{"formula": "Co6MgGe3Si3", "sg": "P-6m2", "case": "under 1.5 GPa", "xc": "PBE", "calculated electronic band gap [eV]": 0.0}
{"formula": "KIF4", "sg": "I4/mcm", "xc": "HSE06@PBE", "calculated electronic band gap [eV]": 4.4}
{"formula": "VAlAs2Br2", "sg": "I-4m2", "case": "+3% biaxial strain parallel to (001)", "xc": "PBEsol", "remark": "doubtful", "lattice parameter a [Å]": 5.119, "c [Å]": 10.51, "volumetric mass density [g/cm^3]": 4.672, "average nearest-neighbor distance [Å]": 2.528, "minimum distance from V to its nearest neighbors [Å]": 2.541, "first-shell V bond distance (max.) [Å]": 2.562}
{"formula": "In5Sb4As", "sg": "R3m", "case": "+1.5% uniaxial strain along [0001]", "xc": "PET-OMat-S (machine-learned potential)", "cell volume per atom [A^3/atom]": 35}
{"formula": "Ta2NbTi2C5", "sg": "R3m", "case": "-3% [1-100] uniaxial strain, lateral dimensions fixed", "xc": "PET-OMat-S (machine-learned potential)", "energy difference ΔE with respect to the unstrained lattice [meV per atom]": 16.58, "tension-positive uniaxial stress [GPa]": -16.76}
{"formula": "WC-type NbN", "case": "+1.5% biaxial strain parallel to (0001)", "xc": "LDA", "lowest optical-branch frequency at the BZ center (negative for an imaginary mode) [1/cm]": 522.3}
{"formula": "W3TaS6Te2", "sg": "P3m1", "case": "+1.5% [1-100] uniaxial strain, lateral dimensions fixed", "xc": "r²SCAN", "remark": "doubtful", "N(E) within ~0.4 eV of EF [states/eV per atom]": 0.239}
{"formula": "Pb13Si3", "sg": "P3m1", "xc": "PBEsol", "cell volume per atom [A^3/atom]": 36}
{"formula": "InYAl2N4", "sg": "P-42m", "case": "+1.5% biaxial strain in the (110) plane", "xc": "PET-OMAD-S (machine-learned potential)", "cell volume per atom [A^3/atom]": 14}
{"formula": "HfAl2ZnO6", "sg": "P-3m1", "xc": "PBE+D3(BJ)", "remark": "without LO-TO splitting", "maximum zone-center phonon frequency (no LO-TO splitting) [1/cm]": 931}
{"formula": "Sn3MnNaO8", "sg": "Cm", "xc": "r²SCAN", "largest local magnetic moment (spin contribution) [μ_B]": 3.770}
{"formula": "La2BeAs2Te", "sg": "P-6m2", "xc": "PBE", "cell volume per atom [A^3/atom]": 34}
{"formula": "LaB6", "sg": "Pm-3m", "case": "under 10 GPa", "xc": "PET-MAD-S 1.6 (machine-learned potential)", "lowest optical-branch frequency at the BZ center (negative for an imaginary mode) [1/cm]": 163.3}
{"formula": "OsSbSe", "sg": "P2_1/c", "case": "biaxially strained by +2.4% in the (001) plane, cell otherwise fixed", "xc": "PBEsol", "remark": "doubtful", "harmonic average of the effective mass of holes over crystal directions [mₑ]": 0.846}
{"formula": "hexagonal ZnS", "case": "starting prototype: wurtzite", "xc": "mBJ", "calculated electronic band gap [eV]": 3.8, "experiment": "band gap = 3.91 eV (2H, 2 K, gap at Gamma)"}
{"formula": "MoS2", "case": "free-standing 2D crystal, in-plane uniaxial ε = +1.5%, ⊥ shortest lattice translation", "xc": "PBE", "energy difference ΔE with respect to the unstrained lattice [meV per atom]": 2.306, "σ2D (uniaxial, tensile positive) [N/m]": 1.784}